Calculated properties

formula; case; functional; remark; band position (harmonic approximation) [cm-1]
amorphous SiO₂ with 4.1 OH/nm²; "band of the antisymmetric Si-O stretch of OH bonded to Si (mixed with the bend of OH bonded to Si; Si-O stretch of OH bonded to Si; one mode per cell), 1.5 nm² supercell"; rev-vdW-DF2; "such values missed their lab check in r2SCAN+rVV10; one small patch, and a learned potential made the glass"; 1032